Simulation summary

## Sc2FeTl4Sn2 intermetallic [#139], cell parameters taken from Sc2FeAl4Sn2
HSE06 results
computed band gap Eg: 0.00 eV

## Zn3Be2S4Se [#119]
PBEsol results
computed band gap Eg: 2.71 eV

## Hf3Sn intermetallic [#223]
HSE06 results
computed band gap Eg: 0.00 eV

## Nb6Pd3Au intermetallic [#38]
r2SCAN+SOC results
computed band gap Eg: 0.00 eV